Calculations on the F + Ga system (two neutral atoms in free space) (interaction energy as a fraction of the bare internuclear repulsion, lowest state identified) with scalar-relativistic r2SCAN (remark: not checked against measurements) yield a ratio of the interatomic potential to the unscreened nuclear Coulomb repulsion at 0.15 Å of 0.351, a ratio of the interatomic potential to the unscreened nuclear Coulomb repulsion at 0.2 Å of 0.267, a ratio of the interatomic potential to the unscreened nuclear Coulomb repulsion at 0.25 Å of 0.211, a ratio of the interatomic potential to the unscreened nuclear Coulomb repulsion at 0.3 Å of 0.170, a ratio of the interatomic potential to the unscreened nuclear Coulomb repulsion at 0.35 Å of 0.134 and a ratio of the interatomic potential to the unscreened nuclear Coulomb repulsion at 0.4 Å of 0.105. Calculations on Mn_5 cluster on α-cristobalite SiO2(101) with 4.9 single silanols per nm² (adsorption only, no surface reaction) with r2SCAN+rVV10 (remark: this method missed its lab check; rests on an intact structure that is metastable against reacting with the surface; the program warned about an electronic state; its magnetic state differs between methods; the flat form isn't level) yield an energy of the heaped or upright form less the flat-lying form of -1.23 eV. With hybrid DFT (HSE06), we obtain for C on Si's site near the interface of nitrided SiO2 on 4H-SiC(11-20) (0.9 Å into the 4H-SiC from interface 2, at a site bonded to 1 C + 2 N + 1 O) (remark: one site in one model; one charge is only metastable; this method missed its lab check; includes rebonding) a vertical transition level for charge -2 to -1 above the VBM of 4H-SiC of 2.23 eV, a lattice relaxation energy following the vertical -2 → -1 transition of 1.60 eV and an offset ΔQ of the potential energy minima in the configuration coordinate diagram, -1/-2 of 6.5 amu^½ Å. Calculations on monoclinic Hf0.5Zr0.5O2, space group P21/c, with Ti substituted on 6.25% of the cation sublattice (no applied stress, one SQS realization with cell contents Hf15Zr15Ti2O64) with r2SCAN+rVV10 yield a mean Z* of Ti of 5.13 e, a mean Z* of Hf of 5.21 e, a mean Z* of Zr of 5.28 e and a mean Z* of O of -2.62 e. With PBEsol on HSE06 geometries, we obtain for a Cu-for-Si substitution (CuSi) in 4H-SiC (P6_3mc, No. 186) (4H polytype, charge -2, spin 1/2, on the hexagonal site of Si, about Cs symmetry, nucleus: C with 4 Si at 1.88 to 1.90 Å, 4.76 Å from the atom with the most spin, mean of 4 alike) an isotropic ¹³C hyperfine coupling constant of 3.40 MHz, a dipolar ¹³C hyperfine coupling constant T (A∥ = a_iso + 2T) of 1.30 MHz and a spin density integrated over the atom's Voronoi cell of 0.011 electrons. With DFT (r2SCAN), we obtain for an In atom (neighbours O at 2.07, 2.09, 2.09, 2.11 and 2.26 Å; nearest metal Ga at 3.34 Å; 2.65 Å from the defect) at interstitial H (charge +1; as a hydroxyl; nearest metals In at 2.5 Å, In at 2.5 Å, Zn at 2.6 Å, In at 2.7 Å and In at 2.7 Å) in a-InGaZnO4 at a low density of 4.75 g/cm³ (remark: such values missed their lab check, which had only other elements; a learned potential made the glass) an indium-115 quadrupolar coupling C_Q of 227 MHz and a quadrupolar asymmetry parameter η_Q of 0.47. With transition-state theory on ωB97M-V//r2SCAN+rVV10, we obtain for the etch step (*Ge)2(*SiH)GeH + H2O(g) → (*Ge)2(*SiH)Ge(OH) + H2(g) (H2O replacing H) on Si0.5Ge0.5(100)-(2×1), with one H on each dimer atom (1.22 nm² cell) (remark: r2SCAN+rVV10 missed its lab check on barriers; one random arrangement of the alloy) a log10 of the rate per empty site in s⁻¹ for gas-phase reactant at 1 Torr crossing the barrier at 25 °C of -25.0, a log10 of the rate per empty site in s⁻¹ for gas-phase reactant at 1 Torr crossing the barrier at 250 °C of -13.3, a log10 of the rate per empty site in s⁻¹ for gas-phase reactant at 1 Torr crossing the barrier at 600 °C of -6.8, a log10 of the unimolecular rate constant in s⁻¹ at 25 °C, adsorbed state to transition state of -19.8 and a log10 of the unimolecular rate constant in s⁻¹ at 250 °C, adsorbed state to transition state of -6.5. With rev-vdW-DF2, we obtain for B2 adsorbed on Mo(321) (remark: this method missed its lab check) a formation energy relative to BH3(g) and H2(g) of -2.86 eV. Calculations on dicarbonyl(cyclopentadienyl)cobalt adsorbed on a full inhibitor layer of acetylacetone (enol) (bound by Hacac → C5H7O2* + ½ H2; 2.5 per nm²) on Ru (0001), bare (lateral cell area: 1.57 nm²) with transition-state theory on optB88-vdW//r2SCAN+rVV10 (remark: not checked against measurements; it binds more strongly between the inhibitors; rates may be too high at low temperature; with estimated vibrations) yield an Arrhenius activation energy of molecular desorption at 250 °C of 0.72 eV, a common logarithm of k_des in s⁻¹ for the molecularly adsorbed species leaving intact at 150 °C of 8.6, a common logarithm of k_des in s⁻¹ for the molecularly adsorbed species leaving intact at 250 °C of 10.3 and a common logarithm of k_des in s⁻¹ for the molecularly adsorbed species leaving intact at 350 °C of 11.4. With RPBE//rev-vdW-DF2, we obtain for the reaction TiCpCl* → Ti(Cp)* + Cl* on Si-terminated TiSi(210) (axes b < c < a) (remark: this method puts whole depositions too far uphill) a Δ_rE for separately adsorbed species of 0.79 eV. Calculations on the reaction Si-N + H2S → Si-SH + H-N of one molecule with one Si-N bond in Si3N4 in the amorphous state (one typical bond, r = 1.81 Å, θ(Si–N–Si) = 114°/125° to it, nearest neighbors of attacked Si: 4 N, of leaving N: 3 Si) with r2SCAN on r2SCAN+rVV10 geometries (remark: barely checked against measurements; a learned potential made the glass; other bonds change too; probably about 0.2 eV too low, to judge by coupled cluster on molecules; the highest of 2 saddles; a higher saddle may lie on the way) yield a relative TS energy ΔE_TS (w.r.t. the gas-phase reactant and guest-free glass) of 5.33 eV. With rev-vdW-DF2//r2SCAN+rVV10, we obtain for the etch step *Al + *OH + HCl(g) → *Al-Cl + H2O(g) (HCl turning OH into H2O) on (OH + H)/AlN(10-10) (1 OH per top Al site, 1 H per top N site) (periodic slab with a lateral area of 0.93 nm²) (remark: not checked against measurements; a higher saddle may lie on the way; the saddle covers only a later part of the step; the surface is metastable, as it has a lower form) an activation energy relative to the start of the reaction path of 0.59 eV and an E_TS (relative to separated reactants) of -0.08 eV. Calculations on the initial uptake of tetraisopropoxohafnium after the inhibitor bis(dimethylamino)dimethylsilane (100 Pa; a layer with a one-molecule gap in each cell wherever it stays) on bare Cu(111) versus amorphous SiO2 with 4.1 OH per nm² (precursor at 10 Pa) with transition-state theory on optB88-vdW//r2SCAN+rVV10 (no better than guessing on published processes) (remark: r2SCAN+rVV10 missed its lab check on sticking probabilities; first steps on ideal surfaces, not a film's selectivity; one patch of a glass that a learned potential made; the limits are for a further step that takes 1 s or no time; the slab has a lower form; this approach missed its lab check on selectivity; uptake on Cu(111) may be too high; uptake on SiO2 may be too high) yield a log10 uptake-rate ratio, Cu(111) over SiO2, at 250 °C (lower bound) of -1.0, a log10 uptake-rate ratio, Cu(111) over SiO2, at 350 °C (lower bound) of -2.1, an upper bound on log10 of the uptake-rate ratio, Cu(111) to SiO2, at 250 °C of 0.0 and an upper bound on log10 of the uptake-rate ratio, Cu(111) to SiO2, at 350 °C of -0.1. With ωB97M-V//ωB97X-D3(BJ), we obtain for the gas-phase dissociation CrOCl2⁺ → CrOCl⁺ + Cl (remark: not checked against measurements; a ground state's spin is unsure) a dissociation energy at 0 K of 2.12 eV. Calculations on O-deficient site (V_O) with added N close to the a-Al2O3/a-In3GaZn2O8 interface (2.6 Å from interface 1 on the amorphous In3GaZn2O8 side) with DFT (r2SCAN) (remark: one site in one model; the defect moves or rebonds away from this site; a lower structure may be missing; includes a wider rearrangement of the stack; not checked against measurements) yield a ΔE of the passivation reaction with N2 molecules as reference, E_F = midgap of a-In3GaZn2O8 (ΔE < 0 exothermic) of 2.23 eV and an energy of reaction for passivation from NH3 with 3/2 H2 given off, Fermi energy at midgap of amorphous In3GaZn2O8 (negative = exothermic) of 3.22 eV. With hybrid DFT (HSE06), we obtain for a Be-for-Ti substitution (BeTi) in rutile TiO2 (P4_2/mnm, No. 136) (remark: the host's gap is unsure) a (+2/-2) defect level above the top of the valence band of 1.05 eV and a (+2/-2) defect level below the bottom of the conduction band of 2.35 eV.